Calculated properties

cubic perovskite lanthanum manganese oxide by DFT-PBEsol -> mass per unit volume 7.037 g/cm³, average nearest-neighbor distance ⟨dNN⟩ 2.085 angstrom, length of lattice vector a 3.850 angstrom, average Mn-site bond length (6 nearest neighbors) 1.925 angstrom [lab value: LaMnO3 (Pnma): density = 6.84 g/cm³]
α-cristobalite germanium oxide (space group P41212) by DFT-PBEsol -> mass per unit volume 3.893 g/cm³, average nearest-neighbor distance ⟨dNN⟩ 1.754 angstrom, length of lattice vector a 4.983 angstrom, c lattice constant 7.190 angstrom, average Ge-site bond length (4 nearest neighbors) 1.756 angstrom [lab value: a = 4.99, c = 7.06 Å (α-cristobalite type); GeO2 (phase not stated): density = 4.228 g/cm³ (given as specific gravity)]
Pb3Ge5 (space group P3m1) by DFT-PBE -> mass per unit volume 6.923 g/cm³, average nearest-neighbor distance ⟨dNN⟩ 2.641 angstrom, length of lattice vector a 3.958 angstrom, c lattice constant 17.41 angstrom, average Pb-site bond length (4 nearest neighbors) 3.278 angstrom
Ni2FeO4 (space group Fd-3m), (001)-plane biaxial strain: -1.5% by DFT-PBEsol (remark: doubtful) -> mass per unit volume 6.226 g/cm³, average nearest-neighbor distance ⟨dNN⟩ 1.829 angstrom, shortest Ni–X distance (X in the first shell) 1.952 angstrom, largest Ni–ligand distance in the first coordination shell 1.985 angstrom, strain component in the direction normal to (001) 2.318 %
VReS2Se2 (space group P3m1) by PBE+D3(BJ) -> mass per unit volume 7.293 g/cm³, average nearest-neighbor distance ⟨dNN⟩ 2.403 angstrom, length of lattice vector a 3.191 angstrom, c lattice constant 11.85 angstrom, average Re-site bond length (6 nearest neighbors) 2.464 angstrom
Ta2S5 (space group Cmmm) by DFT-PBEsol -> mass per unit volume 5.201 g/cm³, average nearest-neighbor distance ⟨dNN⟩ 2.370 angstrom, length of lattice vector a 4.854 angstrom, cell parameter along the b axis 14.55 angstrom, c lattice constant 4.722 angstrom, mean distance between the S site and its first-shell neighbors 2.404 angstrom
Ga2Ag (space group R-3m) by DFT-PBE -> mass per unit volume 7.491 g/cm³, average nearest-neighbor distance ⟨dNN⟩ 2.842 angstrom, length of lattice vector a 3.078 angstrom, c lattice constant 20.05 angstrom, average Ga-site bond length (12 nearest neighbors) 2.962 angstrom
Re2S3Se (space group P3m1) by rVV10 -> mass per unit volume 7.999 g/cm³, average nearest-neighbor distance ⟨dNN⟩ 2.445 angstrom, length of lattice vector a 3.253 angstrom, c lattice constant 12.40 angstrom, average Re-site bond length (6 nearest neighbors) 2.465 angstrom
TaVSe4 (space group P-6m2), opposite spins on successive (10-10) layers by PBE+D3(BJ) -> mass per unit volume 7.478 g/cm³, average nearest-neighbor distance ⟨dNN⟩ 2.536 angstrom
Ga2ScAu (space group Fm-3m) by DFT-PBE -> mass per unit volume 8.825 g/cm³, average nearest-neighbor distance ⟨dNN⟩ 2.856 angstrom, length of lattice vector a 6.596 angstrom, average Ga-site bond length (8 nearest neighbors) 2.856 angstrom
TiZr3O6Te2 (space group Pm) by DFT-r2SCAN -> mass per unit volume 5.522 g/cm³, average nearest-neighbor distance ⟨dNN⟩ 2.136 angstrom, length of lattice vector a 6.143 angstrom, cell parameter along the b axis 3.622 angstrom, c lattice constant 9.128 angstrom, lattice angle β of the conventional cell 95.20 deg
Pt3CoGe2Si2 (space group Pm) by DFT-PBE -> mass per unit volume 11.53 g/cm³, average nearest-neighbor distance ⟨dNN⟩ 2.386 angstrom, length of lattice vector a 5.508 angstrom, cell parameter along the b axis 3.609 angstrom, c lattice constant 6.128 angstrom, lattice angle β of the conventional cell 90.18 deg
MoPbO3Se (space group Amm2) by DFT-PBEsol -> mass per unit volume 6.573 g/cm³, average nearest-neighbor distance ⟨dNN⟩ 2.086 angstrom, length of lattice vector a 3.286 angstrom, cell parameter along the b axis 6.449 angstrom, c lattice constant 10.26 angstrom, average Mo-site bond length (4 nearest neighbors) 1.883 angstrom
SnMoS4 (space group P-6m2) by rVV10 -> mass per unit volume 4.578 g/cm³, average nearest-neighbor distance ⟨dNN⟩ 2.540 angstrom, length of lattice vector a 3.436 angstrom, c lattice constant 12.16 angstrom, average S-site bond length (3 nearest neighbors) 2.540 angstrom
NbPbSr2O6 (space group Fm-3m) by DFT-r2SCAN -> mass per unit volume 6.302 g/cm³, average nearest-neighbor distance ⟨dNN⟩ 2.202 angstrom, length of lattice vector a 8.444 angstrom, average Nb-site bond length (6 nearest neighbors) 1.970 angstrom
ZnGeO3 (zinc metagermanate) (space group C2/c) by DFT-PBE -> mass per unit volume 4.911 g/cm³, average nearest-neighbor distance ⟨dNN⟩ 1.813 angstrom, length of lattice vector a 10.24 angstrom, cell parameter along the b axis 9.564 angstrom, c lattice constant 5.512 angstrom, lattice angle β of the conventional cell 111.3 deg